{"compound": "monoclinic ZrO2", "space_group": "P21/c", "system": "Ti_Zr–La_Zr pair, charge 0, spin 1/2, about C1 symmetry, nucleus: Zr with 7 O at 2.01 to 2.35 Å, 2.16 Å from the atom with the most spin", "method": "DD-PBE0 on HSE06 geometries", "remark": "a lower, rearranged state exists", "⁹¹Zr nuclear quadrupole coupling constant (NQCC) [MHz]": -24.7, "∫(ρ↑ − ρ↓) dV over the atom's Voronoi cell [electrons]": -0.004}